DFT results

* Cu₂AgPt (No. 123), Li_Ag center, 1-in-8 replacement: r²SCAN a 2.806 Å, length of lattice vector c 6.991 Å, average nearest-neighbor distance at the 12-coordinate dopant site 2.698 Å, lattice volume change on a per-atom basis -0.729 %
* AgYMg₄ (No. 51): HSE06 (remark: doubtful: it includes the strain energy of another functional's geometry) ΔE_f -0.15 eV per atom
* Cd₃Ni(111) surface (No. 221), 7.1 Å thick: GGA-PBEsol surface formation energy 0.74 J m⁻²
* Pd4Pt2Ge3 (Amm2): LDA average volume per atom 14.7 Å³/atom
* 2H-TaSe2 (P63/mmc), Sc substituting for Ta, 1 in 8: mBEEF (remark: doubtful: the cells may differ in a second way, such as a distortion that only some of them made, so their differences needn't come from the stated change) mean density of states in a window of roughly ±0.4 eV centred on E_F 0.452 states/eV per atom
* Ga₂Ni₃Sc (No. 194): HSE06 theoretical VBM–CBM gap 0.00 eV
* Ru₆MoW(101̄0) surface (No. 164), 9.4 Å thick: GGA-PBEsol surface formation energy 3.21 J m⁻²
* GaAl4P2As3 (R3m), neutral P-on-As antisite (site 2 of 3), 70-atom cell: r²SCAN average nearest-neighbor outward relaxation at the defect site -0.060 Å, displacement d_max of the most displaced host atom 0.062 Å
* MgGeP₂O₈ (No. 12), Hᵢ× center, relative to the pure elements, supercell of 48 atoms: vdW-DF-cx (remark: doubtful: it includes the strain energy of another functional's geometry) defect formation energy 1.57 eV
* La₅SiTe₄ (No. 87), Ba_La center (next to 2 Si and 4 Te), 1-in-20 replacement: r²SCAN a 10.25 Å, length of lattice vector c 6.477 Å, average nearest-neighbor distance at the 6-coordinate dopant site 3.364 Å, lattice volume change on a per-atom basis 1.140 %
* SnPd₂BaSb (No. 129): r²SCAN mean density of states in a window of roughly ±0.4 eV centred on E_F 0.505 states/eV per atom
* Ga₂Pd₃Mg₃ (No. 63): GGA-PBEsol theoretical VBM–CBM gap 0.00 eV